Formula & Space group & System & Functional & Remark & Result \\
\hline
FeNiTi₂O₆ & R3 & - & BEEF-vdW & doubtful: the cell isn't fully relaxed & average DOS within approximately ±0.4 eV of the Fermi level 0.553 states/eV per atom; DOS spin polarization near E_F -99.88 %; largest single-site spin moment (m_max) 3.677 Bohr magnetons \\
Sc₃CF₃ & R3̄ & two-dimensional crystal, 1 layer thick & rVV10 & - & average DOS within approximately ±0.2 eV of the Fermi level 0.441 states/eV per atom \\
Sc2BiSbTe6 & Pm & - & r2SCAN+D3(BJ) & - & cell volume per atom 31.6 Å^3/atom \\
ordered In₀.₅Ga₀.₅S₀.₇₅Te₀.₂₅ & P3m1 & neutral Ga on the Te site (Ga_Te), 32-atom host supercell & r2SCAN+D4 & doubtful: the moment doesn't fit the electron count, so bands are partly filled on this k-mesh & net spin magnetisation per cell 0.778 Bohr magnetons; largest single-site spin moment (m_max) 0.118 Bohr magnetons \\
vanadium aluminum carbide MAX phase & - & - & LDA & - & average DOS within approximately ±0.4 eV of the Fermi level 0.559 states/eV per atom \\
RbKPtTe2 & Imm2 & - & PBEsol & - & G_VRH 10.11 GPa; Young's modulus (Voigt–Reuss–Hill average) 26.68 GPa; Voigt-Reuss-Hill Poisson ratio ν_VRH 0.319; longitudinal sound velocity v_l (polycrystalline) 2.566 km/s; transverse acoustic velocity v_T in polycrystalline form 1.323 km/s \\
ScWO4 & Cmmm & (010) surface, 3.5 Å film & MS-PBEl & - & average DOS within approximately ±0.2 eV of the Fermi level 0.574 states/eV per atom \\
Ca₃Nb₂O₈ & C2/m & - & SCAN & - & conduction-band effective mass 0.65 mₑ \\
CrAl₄ (101) & I4/m & 12.1 Å thick film & LDA & doubtful: it includes the strain energy of another functional's geometry & γ_surf 1.72 J/m^2 \\
SrCa₂Te₃ (001) & Immm & 13.6 Å thick film & vdW-DF3-opt2 & - & valence band maximum below the vacuum level 4.60 eV \\
potassium lithium sulfate & P31c & substitutional Zn on the Li site (Zn_Li), sublattice concentration 1/6 & r2SCAN & - & net spin magnetisation per cell 1 Bohr magnetons; largest single-site spin moment (m_max) 0.178 Bohr magnetons \\
MgSc₄Zr & P4/mmm & - & r2SCAN-L & doubtful: it includes the strain energy of another functional's geometry & ΔH_f 0.00 eV atom⁻¹ \\